TaMo5 (space group P2/m), +3% uniaxial strain along [010], other dimensions held
functional: SevenNet-l3i5 (machine-learned potential)
strain energy E<sub>s</sub>: 14.36 meV/atom
uniaxial tensile stress (negative in compression): 9.124 GPa

ordered Hg<sub>0.5</sub>Zn<sub>0.5</sub>Te (space group R3m), -1.2% biaxial strain in the (0001) plane
functional: PBE
strain energy E<sub>s</sub>: 1.969 meV/atom
average in-plane normal stress (+ tensile, − compressive): -0.868 GPa

CrMoN<sub>2</sub> (space group P-3m1), -3% biaxial strain in the (10-10) plane
functional: SevenNet-l3i5 (machine-learned potential)
strain energy E<sub>s</sub>: 26.67 meV/atom
average in-plane normal stress (+ tensile, − compressive): -14.54 GPa

ordered In<sub>0.5</sub>Al<sub>0.5</sub>Sb (space group Pmn2<sub>1</sub>), +0.75% biaxial strain in the (100) plane
functional: PBEsol
strain energy E<sub>s</sub>: 1.023 meV/atom
average in-plane normal stress (+ tensile, − compressive): 0.692 GPa

Fe<sub>2</sub>WMoO<sub>8</sub> (space group P2), +1.6% biaxial strain in the (010) plane
functional: PET-OMat-S (machine-learned potential)
strain energy E<sub>s</sub>: 3.796 meV/atom
average in-plane normal stress (+ tensile, − compressive): 3.244 GPa

MgZnO2 (space group Pmn21), -0.8% biaxial strain in the (001) plane
functional: AM05
strain energy E<sub>s</sub>: 0.757 meV/atom
average in-plane normal stress (+ tensile, − compressive): -1.415 GPa

CrFeO<sub>3</sub> (space group R32), +2.25% biaxial strain in the (11-20) plane, other dimensions held
functional: PET-OMat-S (machine-learned potential)
strain energy E<sub>s</sub>: 13.79 meV/atom
average in-plane normal stress (+ tensile, − compressive): 8.977 GPa

Sn<sub>3</sub>ZnO<sub>4</sub> (space group Pmm2), -2.25% biaxial strain in the (001) plane
functional: PBE+D3(BJ)
strain energy E<sub>s</sub>: 9.165 meV/atom
average in-plane normal stress (+ tensile, − compressive): -3.669 GPa

BiGaO<sub>3</sub> (space group C2/m), +1.6% uniaxial strain along [001]
functional: PBE+D4
strain energy E<sub>s</sub>: 1.276 meV/atom
uniaxial tensile stress (negative in compression): 2.044 GPa

SnTe, 2D sheet, -1.5% uniaxial strain in its plane, at right angles to a shortest lattice vector
functional: PET-OMat-S (machine-learned potential)
strain energy E<sub>s</sub>: 0.882 meV/atom
2D uniaxial stress σ (positive in tension): -0.350 N/m

Ta2O5 (space group Cmmm), -1.5% uniaxial strain along [100]
functional: PET-OMAD-S (machine-learned potential)
strain energy E<sub>s</sub>: 2.306 meV/atom
uniaxial tensile stress (negative in compression): -3.573 GPa

ordered Sn<sub>0.2</sub>Si<sub>0.8</sub>C (space group P3m1), -0.8% biaxial strain in the (0001) plane
functional: PBEsol
strain energy E<sub>s</sub>: 2.402 meV/atom
average in-plane normal stress (+ tensile, − compressive): -4.183 GPa

hexagonal Li<sub>3</sub>P, +1% biaxial strain in the (11-20) plane, other dimensions held
functional: PBEsol
strain energy E<sub>s</sub>: 0.922 meV/atom
average in-plane normal stress (+ tensile, − compressive): 1.021 GPa

ordered In<sub>0.5</sub>Sc<sub>0.5</sub>N (space group P3m1), +2% uniaxial strain along [1-100]
functional: rev-vdW-DF2
strain energy E<sub>s</sub>: 2.556 meV/atom
uniaxial tensile stress (negative in compression): 2.711 GPa

BaMn2As2 (space group I4/mmm), +2% biaxial strain in the (110) plane
functional: SevenNet-0 (machine-learned potential)
strain energy E<sub>s</sub>: 4.160 meV/atom
average in-plane normal stress (+ tensile, − compressive): 1.516 GPa

Mg<sub>14</sub>SnSb (space group Amm2), -2.4% biaxial strain in the (001) plane
functional: PET-MAD-S 1.6 (machine-learned potential)
remark: doubtful: it relaxed to a cell whose proportions differ from the given one's by over 8%
strain energy E<sub>s</sub>: 5.899 meV/atom
average in-plane normal stress (+ tensile, − compressive): -1.783 GPa